compound, symmetry, method, K0 [GPa], observed
B2 O3, I213, r2SCAN+rVV10, 1, "B2 O3 (amorphous, glass): bulk modulus = 14.2 GPa (ultrasonic)"
Mg2 N3 Nb1, P21/c, r²SCAN, 167, -
Cd1 Ge1 Mn1 O4, Pnma, r2SCAN+U+rVV10, 131, -
C4 Fe1 Y3, Immm, r²SCAN, 129, -